DFT results

compound & symmetry & system & theory & remark & result \\
\hline
titanium mononitride & - & -1% uniaxial strain along [110] & DFT-LDA & - & N(E) within ~0.2 eV of E$_F$ 0.403 states/eV per atom; average v$_F$ 7.263 10⁵ m/s \\
HfZrS$_4$ & - & 2D slab, +0.8% uniaxial strain along a shortest lattice vector & DFT-LDA & doubtful & CBM effective mass 0.39 m₀ \\
Pt$_2$Ni$_2$GeSi & P$\bar{6}$m2, hexagonal & - & MACE-MPA-0 (machine-learned potential) & - & atomic volume 13.3 A^3/atom \\
NaAl$_2$P & P6$_2$22, hexagonal & - & PET-OMat-S (machine-learned potential) & doubtful: it relaxed to a cell whose proportions differ from the given one's by over 8% & atomic volume 21.3 A^3/atom \\
GeSi$_3$O$_8$ & C2, monoclinic & -1.5% uniaxial strain along [010], other dimensions held & GGA-PBEsol & - & CBM effective mass 0.59 m₀ \\
CsTiOSe & Pmm2 & - & GGA-PBEsol & - & N(E) within ~0.2 eV of E$_F$ 0.501 states/eV per atom; average v$_F$ 2.007 10⁵ m/s; spin polarisation near the Fermi level 80.81 %; largest atomic spin magnetic moment 0.639 μ_B \\
Mn$_8$AgO$_{13}$ & R$\bar{3}$, rhombohedral & - & PBE+U & - & largest atomic spin magnetic moment 4.040 μ_B \\
HfGeSi$_2$N$_4$O$_2$ & P1, triclinic & on the lattice of TiGeSi2N4O2 & LAK & - & CBM effective mass 0.48 m₀ \\